| Compound | System | Functional | Remark | IS energy referenced to the separated reactants, neutral site and gas-phase H$_2$ [eV] | Relative energy of the transition state (zero: separated neutral site and H$_2$ gas molecule) [eV] | ΔE$_{FS}$ vs. neutral site + H$_2$(g) [eV] |
|---|---|---|---|---|---|---|
| O vacancy defect near the polar-face SiO$_2$/4H-SiC interface, model no. 3 | 0.6 Å into the amorphous SiO2 from interface 1, the Si face, (0001), of 4H-SiC against SiO2, total charge 0, reaction: Si-Si + H2 → Si-H + H-Si | DFT-r2SCAN | one path at one site in one model; not checked against measurements | -0.04 | 2.59 | 1.30 |